Simulation summary

LaAlO3 in its perovskite form, biaxially strained (111) film, ε = +2%, space group R-3c by r2SCAN+rVV10 (remark: not checked against measurements) → avg. bond distance for La 2.658 Å, shortest La bond length 2.529 Å, ECoN(La) 11.0, largest La displacement magnitude u_max from ideal positions 0.00 Å, avg. bond distance for Al 1.920 Å, shortest Al bond length 1.920 Å
IL-type (ilmenite) LaLuO3, unstressed R-3 structure by r2SCAN+rVV10 (remark: not checked against measurements; the ilmenite-type cell's phonons weren't tested) → avg. bond distance for La 2.424 Å, ECoN(La) 5.7, avg. bond distance for Lu 2.217 Å, ECoN(Lu) 5.9
perovskite CaTiO3 with 2 La for Ca and 1 Ca vacancy in 8 formula units, lowest arrangement found, stress-free, space group Pmm2 by r2SCAN+rVV10 (remark: not checked against measurements) → avg. bond distance for La 2.589 Å, shortest La bond length 2.503 Å, ECoN(La) 10.1, largest La displacement magnitude u_max from ideal positions 0.22 Å, avg. bond distance for Ca 2.462 Å, shortest Ca bond length 2.309 Å
IL-type (ilmenite) LaYbO3, unstressed R-3 structure by r2SCAN+rVV10 (remark: not checked against measurements; the ilmenite-type cell's phonons weren't tested) → avg. bond distance for La 2.425 Å, ECoN(La) 5.7, avg. bond distance for Yb 2.231 Å, ECoN(Yb) 5.9